Calculations on the etch step (*O)3SiF + COF2(g) → (*O)2SiF2 + *OCOF (COF2 breaking the Si-O back bond) on amorphous SiO₂ slab carrying 4.1 F atoms per nm² of surface (attack on the 1.64 Å bond of the Si with pre-reaction bonds to F (1.56 Å) and O (1.61, 1.62, 1.64 Å), in a cell of 1.45 nm²) with RPBE//r2SCAN+rVV10 (remark: r2SCAN+rVV10 missed its lab check on barriers; one patch of a glass that a learned potential made; one site of one small amorphous model; the surface is metastable, as it has a lower form) yield an activation barrier (from the adsorbed state) of 1.88 eV, a transition-state energy (relative to the separated reactants) of 2.30 eV, a reverse barrier of 3.50 eV and an overall barrier (largest rise from any state to a later one) of 2.30 eV.
With r2SCAN+rVV10, we obtain for the etch step (*Ge)GeHCl2 + H2O(g) → *GeH + GeHCl2(OH)(g) (H2O breaking the last Ge-Ge back bond) on (111)-oriented germanium in which every top surface atom carries one H atom (cell area 1.25 nm²) (remark: this method missed its lab check on barriers) an activation barrier (from the adsorbed state) of 1.87 eV, a transition-state energy (relative to the separated reactants) of 1.59 eV and a reverse barrier (from the adsorbed products) of 1.40 eV.
Calculations on the etch step (*N)SiCl3 + HF(g) → *NH + SiCl3F(g) (HF breaking the last Si-N back bond; once the site has reacted with 2 HCl) on Cl/NH-terminated β-Si₃N₄(0001) (6.0 Cl/nm², 6.0 NH/nm²) (cell area 1.50 nm²) with RPBE//r2SCAN+rVV10 (remark: r2SCAN+rVV10 missed its lab check on barriers; a higher saddle may lie on the way; includes the strain of a crowded layer) yield an activation barrier (from the adsorbed state) of 0.82 eV, a transition-state energy (relative to the separated reactants) of 0.98 eV, a reverse barrier (from the adsorbed products) of 3.24 eV and an overall barrier (largest rise from any state to a later one, desorption included) of 0.98 eV.
Calculations on the reaction B(C2H5)2* → BH(C2H5)* + C2H4(g) (β-hydride elimination; the group's β H atom goes to the B atom that bore the alkyl) at the two atoms of one dimer (Si-B(C2H5)2 and Si-H) on otherwise hydrogen-covered, 2×1-reconstructed (001) surface of silicon (cell area 2.36 nm²) with RPBE//r2SCAN+rVV10 (remark: not checked against measurements; a lower path may exist; no saddle was found) yield an activation barrier of 1.12 eV.